{"compound": "adsorbate-free W(110)", "system": "surface W atom (bonded to H and 10 W, and to Si of the adsorbate; level with the adsorbate-free surface's top heavy atom; one of 4 alike) beside intact adsorbed Si2H6, surface coverage 0.88 nm⁻²", "method": "RPBE ΔSCF on r2SCAN+rVV10 geometries", "remark": "its lab check passed, but had no case like this; partly dissociated, with a bond stretched by over 18%; at best metastable, as a reacted form is lower", "EB(W 4f7/2) (EF = 0, calibrated to one experimental line) [eV]": 31.08, "W 4f7/2 BE shift from the substrate signal [eV]": -0.31}